According to HSE06, Be on Zn's site in zinc-blende ZnS (F-43m) has a closest beryllium–sulfur distance, charge state 0 of 2.16 Å and an off-center displacement of Be (charge state 0) of 0.01 Å.